Computed values

Compound	Symmetry	Case	Functional	Remark	Result
Li2TaNbO6	R3	neutral Li vacancy (site 1 of 2), 40-atom cell, from the pure elements	SevenNet-l3i5 (machine-learned potential)	-	formation energy E_f 4.7 eV
HfZrSe4	P-3m1	Br substituting for Se (next to 3 Zr), under +1.5% of biaxial strain in the (0001) plane, 6.25% Br	HSE06	doubtful	total spin moment per cell 0.500 μB; maximum site-projected spin moment 0.082 μB
orthorhombic ZrSnGeSiO8	#44	-	LDA	-	E_form -2.5 eV per atom
TiO2-II(100) surface	-	4.5 Å film	LDA	-	average nearest-neighbor distance 1.781 Å; extent of the slab's atomic coordinates along the surface normal 4.298 Å; minimum atomic pair distance r_min 1.769 Å